Simulation summary

formula, symmetry, functional, result
tetragonal RbZn4P3, P4/mmm, r2SCAN, formation energy from the elements -0.4 eV/atom
tetragonal CoNiPt2, P4/mmm, r2SCAN, formation energy from the elements -0.1 eV/atom
rhombohedral AgHgCl3, R3c, r2SCAN+rVV10, formation energy from the elements -0.7 eV/atom
LiMgPtP, F-43m, r2SCAN, volume per atom 14 A^3/atom